- C$_{12}$H$_{14}$MnN$_{4}$O$_{14}$ in P$\bar{1}$, #2: rVV10 (remark: without LO-TO splitting) ω$_{max}$(Γ) 3523 cm-1
- AlPbSb in P$\bar{3}$m1, #164: DFT-HSE06 calculated band gap E$_{g}$ 0.00 eV
- MgCu$_{2}$HfTe$_{4}$ in I$\bar{4}$2m, #121: TM average volume per atom 29.0 A^3/atom
- CrAg5 in Cmmm: DFT (LDA) (remark: doubtful: it includes the strain energy of another functional's geometry) enthalpy of formation 0.26 eV per atom
- InGaAs2 in P3m1, +0.8% biaxial strain in the (10-10) plane: GFN1-xTB (tight binding) average volume per atom 25.5 A^3/atom
- In$_{2}$GaAs$_{3}$ in C2/m, #12: DFT-PBEsol average volume per atom 21.8 A^3/atom
- Zr$_{2}$CoPtCu$_{2}$Al$_{2}$ in P$\bar{4}$m2, #115: DFT-HSE06 lowest Γ-point phonon frequency excluding acoustic modes (imaginary reported as negative) 30.27 cm-1
- Au$_{4}$Zn$_{4}$Ge in I4/mmm, #139: DFT-r2SCAN calculated band gap E$_{g}$ 0.00 eV
- krypton in Fm$\bar{3}$m, #225: vdW-DF3-opt2 calculated band gap E$_{g}$ 6.95 eV [experiment: Kr (solid, Fm-3m): band gap = 11.7 eV (20 K, optical absorption)]
- Mg$_{4}$Sn$_{3}$S$_{7}$ in Imm2, #44, pressurized to 0.5 GPa: GW (G0W0@r²SCAN) calculated direct gap E$_{g}$,dir 1.112 eV
- germanium tetrafluoride in I$\bar{4}$3m, #217, pressurized to 1 GPa: AK13 strong optical absorption onset E$_{onset}$ at 10 μm⁻¹ 8.000 eV, optical reflectance for 589 nm light 2.028 %, real refractive index (589 nm) 1.332, Im(ñ) at 589 nm 0.000, real refractive index (193 nm) 1.423, Im(ñ) at 193 nm 0.000
- barium titanium selenide in P3m1, #156, cell parameters taken from BaTiS$_{3}$: DFT-r2SCAN mean nearest-neighbour (NN) spacing 2.630 angstrom, d$_{avg}$ (Se site to first-shell neighbours) 2.825 angstrom
- In$_{4}$Al$_{3}$Sb$_{4}$As$_{3}$ in Imm2, #44: DFT-PBEsol enthalpy of formation -0.13 eV per atom
- WNi$_{2}$Si$_{3}$ in Pmc2$_{1}$, #26, biaxially strained by -1.5% in the (100) plane: DFT-PBEsol average volume per atom 12.5 A^3/atom
- WGaCl6 in F-43m: PBEsol+SOC calculated band gap E$_{g}$ 0.00 eV
- BaTaP$_{2}$ in R$\bar{3}$m, #166: PET-MAD-S 1.6 (machine-learned potential) lowest Γ-point phonon frequency excluding acoustic modes (imaginary reported as negative) 85.08 cm-1
- NbRu2Li in Fm-3m: PET-OMat-S (machine-learned potential) enthalpy of formation -0.07 eV per atom
- YTiMoIr$_{2}$ in I$\bar{4}$m2, #119: vdW-DF-cx near-Fermi-level density of states (DOS, window half-width ≈ 0.2 eV) 0.700 states/eV per atom
- Mg$_{5}$Ir$_{6}$Al in Immm, #71: r²SCAN+rVV10 enthalpy of formation -0.42 eV per atom
- MgSc$_{2}$Fe in P4/mmm, #123, biaxially strained by +2% in the (001) plane, cell otherwise fixed: DFT-PBEsol near-Fermi-level density of states (DOS, window half-width ≈ 0.2 eV) 0.486 states/eV per atom, ΔE vs. the undeformed cell 9.024 meV/atom, average in-plane stress (tensile positive) 3.668 GPa
- Mn6C in P-31m: MACE-MPA-0 (machine-learned potential) (remark: without LO-TO splitting) ω$_{max}$(Γ) 605 cm-1
- Sr$_{2}$TiBiSe$_{6}$ in R$\bar{3}$, #148: DFT-PBEsol (remark: doubtful: the average over energy may be far from the value at the Fermi level itself, and can even change the other way) near-Fermi-level density of states (DOS, window half-width ≈ 0.2 eV) 0.546 states/eV per atom
- Ti3Cu2In3 in P-62m, +0.8% biaxial strain in the (0001) plane: DFT-PBEsol ε$_{⊥}$ (normal to the (0001) plane) -0.892 %
- CoPt$_{3}$Ni$_{4}$ in Imm2, #44, biaxially strained by +2% in the (100) plane: DFT-r2SCAN average volume per atom 12.7 A^3/atom
- HgCd3S4 in R3m: DFT-HSE06 calculated direct gap E$_{g}$,dir 1.464 eV
- AgPt$_{7}$ in R$\bar{3}$m, #166, pressurized to 5 GPa: DFT-r2SCAN calculated band gap E$_{g}$ 0.00 eV
- RhCu7 in P-6m2, at 10 GPa: DFT-PBEsol near-Fermi-level density of states (DOS, window half-width ≈ 0.2 eV) 0.383 states/eV per atom
- PdGaSn in R3m, #160: PET-OMat-S (machine-learned potential) lowest Γ-point phonon frequency excluding acoustic modes (imaginary reported as negative) 64.68 cm-1
- Mg7CuO8 in R-3m, at 15 GPa: DFT-r2SCAN calculated band gap E$_{g}$ 0.00 eV
- Cs5CoSO2 in P4/mmm: PBEsol+SOC max. atomic spin moment m$_{s}$ 1.714 μB, maximum absolute site-resolved orbital moment m$_{orb}$ 0.028 μB
- KAgZn$_{2}$F$_{6}$ in P4/mmm, #123: DFT-r2SCAN average volume per atom 13.0 A^3/atom
- Lu$_{2}$CN$_{2}$O$_{2}$ in P$\bar{3}$m1, #164: DFT-r2SCAN calculated direct gap E$_{g}$,dir 4.292 eV